{"formula": "LiVCl6", "sg": "R-3", "case": "(2-1-16) surface", "xc": "r2SCAN+rVV10", "remark": "perhaps lowered by a distortion", "E_surf [J/m²]": 0.22}
{"formula": "LiSi2As3", "sg": "Cmc2_1", "xc": "DFT-r2SCAN", "volume [Å^3/atom]": 21.7}
{"formula": "spinel Lu2CdS4", "xc": "r2SCAN+rVV10", "bulk modulus B0 [GPa]": 74}
{"formula": "TaOCl3", "sg": "P6_3/m", "xc": "r2SCAN+rVV10", "ρ [g/cm^3]": 3.77, "energy above the convex hull of competing phases [meV per atom]": 65, "cohesion energy [eV/atom]": 5.04}